{"formula": "BiGa2S4", "sg": "P4/nnc", "xc": "Boltzmann equation in r2SCAN", "share of the lattice thermal conductivity that is tunnelling between modes at 300 K by the Boltzmann equation in r2SCAN [%]": 4.00, "ratio of the best direction's lattice thermal conductivity to the worst's at 300 K by the Boltzmann equation in r2SCAN": 2.30, "lattice thermal conductivity in its worst direction at 300 K by the Boltzmann equation in r2SCAN [W/(m K)]": 3.16, "mean width of the phonons, as a share of their frequency, at 300 K by the Boltzmann equation in r2SCAN [%]": 1.80, "mean lattice thermal conductivity at 300 K by the Boltzmann equation in r2SCAN [W/(m K)]": 4.53}
{"formula": "rhombohedral ZnAlAsS", "sg": "R3m", "xc": "Boltzmann equation in r2SCAN", "share of the lattice thermal conductivity that is tunnelling between modes at 300 K by the Boltzmann equation in r2SCAN [%]": 0.57, "ratio of the best direction's lattice thermal conductivity to the worst's at 300 K by the Boltzmann equation in r2SCAN": 1.00, "lattice thermal conductivity in its worst direction at 300 K by the Boltzmann equation in r2SCAN [W/(m K)]": 17.50, "mean width of the phonons, as a share of their frequency, at 300 K by the Boltzmann equation in r2SCAN [%]": 0.99, "mean lattice thermal conductivity in r2SCAN at 300 K [W/(m K)]": 17.5}
{"formula": "double perovskite Sr2LuBiO6", "xc": "Boltzmann equation in r2SCAN", "share of the lattice thermal conductivity that is tunnelling between modes at 300 K by the Boltzmann equation in r2SCAN [%]": 11.31, "ratio of the best direction's lattice thermal conductivity to the worst's at 300 K by the Boltzmann equation in r2SCAN": 1.08, "lattice thermal conductivity in its worst direction at 300 K by the Boltzmann equation in r2SCAN [W/(m K)]": 3.69, "mean width of the phonons, as a share of their frequency, at 300 K by the Boltzmann equation in r2SCAN [%]": 2.90, "mean lattice thermal conductivity in r2SCAN at 300 K [W/(m K)]": 3.81}
{"formula": "SNAS (Sr3Al3NbSi2O14)", "xc": "Boltzmann equation in r2SCAN", "share of the lattice thermal conductivity that is tunnelling between modes at 300 K by the Boltzmann equation in r2SCAN [%]": 19.97, "ratio of the best direction's lattice thermal conductivity to the worst's at 300 K by the Boltzmann equation in r2SCAN": 1.58, "lattice thermal conductivity in r2SCAN at 300 K in the worst direction [W/(m K)]": 2.33, "mean width of the phonons, as a share of their frequency, at 300 K by the Boltzmann equation in r2SCAN [%]": 2.16, "mean lattice thermal conductivity at 300 K by the Boltzmann equation in r2SCAN [W/(m K)]": 2.79}
{"formula": "orthorhombic lanthanum rhodium selenide (LaRhSe3)", "sg": "Pnma", "xc": "Boltzmann equation in r2SCAN+rVV10", "share of the lattice thermal conductivity that is tunnelling between modes at 300 K by the Boltzmann equation in r2SCAN [%]": 3.78, "ratio of the best direction's lattice thermal conductivity to the worst's at 300 K by the Boltzmann equation in r2SCAN": 3.40, "lattice thermal conductivity in its worst direction at 300 K by the Boltzmann equation in r2SCAN [W/(m K)]": 2.19, "mean width of the phonons, as a share of their frequency, at 300 K by the Boltzmann equation in r2SCAN [%]": 0.80, "mean lattice thermal conductivity at 300 K by the Boltzmann equation in r2SCAN [W/(m K)]": 4.17}
{"formula": "rhombohedral tin oxide (Sn2O3)", "sg": "R-3", "xc": "Boltzmann equation in r2SCAN+rVV10", "share of the lattice thermal conductivity that is tunnelling between modes at 300 K by the Boltzmann equation in r2SCAN [%]": 1.02, "mean width of the phonons, as a share of their frequency, at 300 K by the Boltzmann equation in r2SCAN [%]": 1.07, "mean lattice thermal conductivity in r2SCAN with dispersion forces at 300 K [W/(m K)]": 19.5}
{"formula": "tetragonal rubidium lithium cadmium telluride (RbLiCdTe2)", "sg": "I-4m2", "xc": "Boltzmann equation in r2SCAN+rVV10", "share of the lattice thermal conductivity that is tunnelling between modes at 300 K by the Boltzmann equation in r2SCAN [%]": 5.00, "ratio of the best direction's lattice thermal conductivity to the worst's at 300 K by the Boltzmann equation in r2SCAN": 1.81, "lattice thermal conductivity in its worst direction at 300 K by the Boltzmann equation in r2SCAN [W/(m K)]": 0.72, "mean width of the phonons, as a share of their frequency, at 300 K by the Boltzmann equation in r2SCAN [%]": 3.20, "mean lattice thermal conductivity in r2SCAN with dispersion forces at 300 K [W/(m K)]": 1.1}
{"formula": "dolomite-type SrSn(BO3)2", "xc": "Boltzmann equation in r2SCAN", "share of the lattice thermal conductivity that is tunnelling between modes at 300 K by the Boltzmann equation in r2SCAN [%]": 3.07, "ratio of the best direction's lattice thermal conductivity to the worst's at 300 K by the Boltzmann equation in r2SCAN": 1.68, "lattice thermal conductivity in r2SCAN at 300 K in the worst direction [W/(m K)]": 5.23, "mean width of the phonons, as a share of their frequency, at 300 K by the Boltzmann equation in r2SCAN [%]": 1.41, "mean lattice thermal conductivity at 300 K by the Boltzmann equation in r2SCAN [W/(m K)]": 7.60}
{"formula": "Y2CuTe", "sg": "Cmcm", "xc": "Boltzmann equation in r2SCAN", "share of the lattice thermal conductivity that is tunnelling between modes at 300 K by the Boltzmann equation in r2SCAN [%]": 6.42, "mean width of the phonons, as a share of their frequency, at 300 K by the Boltzmann equation in r2SCAN [%]": 2.06}
{"formula": "tetragonal gallium bismuth arsenide (Ga2BiAs)", "sg": "I-42d", "xc": "Boltzmann equation in r2SCAN+rVV10", "share of the lattice thermal conductivity that is tunnelling between modes at 300 K by the Boltzmann equation in r2SCAN [%]": 0.96, "mean width of the phonons, as a share of their frequency, at 300 K by the Boltzmann equation in r2SCAN [%]": 0.91}
{"formula": "brownmillerite Sr2ScGaO5", "xc": "Boltzmann equation in r2SCAN", "share of the lattice thermal conductivity that is tunnelling between modes at 300 K by the Boltzmann equation in r2SCAN [%]": 18.84, "ratio of the lattice thermal conductivity in r2SCAN at 300 K in the best direction to that in the worst": 1.05, "lattice thermal conductivity in r2SCAN at 300 K in the worst direction [W/(m K)]": 3.04, "mean width of the phonons, as a share of their frequency, in r2SCAN at 300 K [%]": 3.3, "mean lattice thermal conductivity at 300 K by the Boltzmann equation in r2SCAN [W/(m K)]": 3.13}
{"formula": "LiNbO3-type ZnTiO3", "xc": "Boltzmann equation in r2SCAN", "share of the lattice thermal conductivity that is tunnelling between modes at 300 K by the Boltzmann equation in r2SCAN [%]": 11.20, "ratio of the best direction's lattice thermal conductivity to the worst's at 300 K by the Boltzmann equation in r2SCAN": 1.10, "lattice thermal conductivity in its worst direction at 300 K by the Boltzmann equation in r2SCAN [W/(m K)]": 5.12, "mean width of the phonons, as a share of their frequency, at 300 K by the Boltzmann equation in r2SCAN [%]": 3.35, "mean lattice thermal conductivity in r2SCAN at 300 K [W/(m K)]": 5.29}
{"formula": "Li2ZnSiTe4", "sg": "I-42m", "xc": "Boltzmann equation in r2SCAN", "share of the lattice thermal conductivity that is tunnelling between modes at 300 K by the Boltzmann equation in r2SCAN [%]": 1.21, "ratio of the best direction's lattice thermal conductivity to the worst's at 300 K by the Boltzmann equation in r2SCAN": 2.12, "lattice thermal conductivity in its worst direction at 300 K by the Boltzmann equation in r2SCAN [W/(m K)]": 3.28, "mean width of the phonons, as a share of their frequency, at 300 K by the Boltzmann equation in r2SCAN [%]": 1.08, "mean lattice thermal conductivity at 300 K by the Boltzmann equation in r2SCAN [W/(m K)]": 5.73}
{"formula": "rhombohedral indium telluride (In7Te10)", "sg": "R32", "xc": "Boltzmann equation in r2SCAN", "share of the lattice thermal conductivity that is tunnelling between modes at 300 K by the Boltzmann equation in r2SCAN [%]": 11.00, "ratio of the best direction's lattice thermal conductivity to the worst's at 300 K by the Boltzmann equation in r2SCAN": 1.50, "lattice thermal conductivity in its worst direction at 300 K by the Boltzmann equation in r2SCAN [W/(m K)]": 0.59, "mean width of the phonons, as a share of their frequency, at 300 K by the Boltzmann equation in r2SCAN [%]": 1.90, "mean lattice thermal conductivity at 300 K by the Boltzmann equation in r2SCAN [W/(m K)]": 0.69, "mean lattice thermal conductivity in r2SCAN at 300 K in grains of 50 nm [W/(m K)]": 0.3}
{"formula": "monoclinic bismuth scandium selenide (Bi3ScSe6)", "sg": "P21/m", "xc": "Boltzmann equation in r2SCAN+rVV10", "share of the lattice thermal conductivity that is tunnelling between modes at 300 K by the Boltzmann equation in r2SCAN [%]": 38.00, "ratio of the best direction's lattice thermal conductivity to the worst's at 300 K by the Boltzmann equation in r2SCAN": 2.42, "lattice thermal conductivity in its worst direction at 300 K by the Boltzmann equation in r2SCAN [W/(m K)]": 0.39, "mean width of the phonons, as a share of their frequency, at 300 K by the Boltzmann equation in r2SCAN [%]": 6.20, "mean lattice thermal conductivity at 300 K by the Boltzmann equation in r2SCAN [W/(m K)]": 0.63}
{"formula": "Ba3W2O9", "sg": "R-3c", "xc": "Boltzmann equation in r2SCAN", "share of the lattice thermal conductivity that is tunnelling between modes at 300 K by the Boltzmann equation in r2SCAN [%]": 23.21, "ratio of the lattice thermal conductivity in r2SCAN at 300 K in the best direction to that in the worst": 1.22, "lattice thermal conductivity in r2SCAN at 300 K in the worst direction [W/(m K)]": 1.39, "mean width of the phonons, as a share of their frequency, in r2SCAN at 300 K [%]": 3.8, "mean lattice thermal conductivity at 300 K by the Boltzmann equation in r2SCAN [W/(m K)]": 1.49}